First-principles data

Mn$_2$Ni$_4$InSn [R$\bar{3}$m], transition: Curie by PBE linear response => Curie-Weiss temperature by linear response 472 K, magnon bandwidth by linear response 74 meV
NaFeAs [P4/nmm], transition: Néel by r²SCAN linear response => Curie-Weiss temperature by linear response -681 K, magnon bandwidth by linear response 278 meV, magnon speed by linear response 82.7 km/s
hexagonal FeInO$_3$, transition: Néel by r²SCAN+U linear response => Curie-Weiss temperature by linear response -944 K
Fe8N [I4/mmm], transition: Curie by r²SCAN linear response => Curie-Weiss temperature by linear response 2301 K, magnon bandwidth by linear response 891 meV, spin-wave stiffness by linear response 442 meV Å²
Sr₂CrRuO₆ [Cmc2₁, #36], transition: Curie by PBE+U linear response => Curie-Weiss temperature by linear response -933 K, magnon bandwidth by linear response 182 meV
CaMnPF [P4/nmm], transition: Néel by PBE linear response => Curie-Weiss temperature by linear response -4011 K
WF$_3$ [Pm$\bar{3}$m], transition: Néel by r²SCAN linear response => Curie-Weiss temperature by linear response -635 K, magnon bandwidth by linear response 130 meV, magnon speed by linear response 47.1 km/s
FeTaO$_4$ [I4$_1$md], transition: Néel by r²SCAN+U linear response => Curie-Weiss temperature by linear response -434 K [experimental value: FeTaO4 (P42/mnm): Curie-Weiss temperature -456 K]
CuCo$_4$FeS$_6$ [C222] by r²SCAN linear response => Curie-Weiss temperature by linear response -876 K
LaCuO3 [Pm-3m] by r²SCAN linear response => Curie-Weiss temperature by linear response -876 K
BaSrMn$_4$P$_4$ [P4/mmm], transition: Néel by PBE+U linear response => Curie-Weiss temperature by linear response -2220 K, magnon bandwidth by linear response 106 meV, magnon speed by linear response 32.6 km/s
NaMnAs [P4/nmm], transition: Néel by PBE linear response => Curie-Weiss temperature by linear response -2981 K, magnon bandwidth by linear response 165 meV, magnon speed by linear response 44.9 km/s